formula & case & method & remark & result \\
\hline
a rearranged form of fluorinated wurtzite ZnO(10-10), with F, after adsorbing 0.7 HF per nm² & 1.34 nm² cell & r2SCAN+rVV10 & a rebuilt layer, which a real surface needn't reach & mean Bader charge of added H bonded to 1 O 0.58 e; average H–O distance for added H with 1 bonded O neighbours 0.963 angstrom \\
amorphous In-Ga-Zn oxide (In:Ga:Zn = 2:2:1) & Ga atom (bonded to 4 O; 2.32 Å from the defect) at interstitial H (charge +1; as a hydroxyl; nearest metals Ga at 2.3 Å, Ga at 2.5 Å, Ga at 2.6 Å, In at 2.7 Å and In at 3.5 Å) & HSE06 on r2SCAN geometries & such values missed their lab check; a learned potential made the glass; includes a lasting rearrangement of the glass & C_Q(⁷¹Ga) 14.9 MHz \\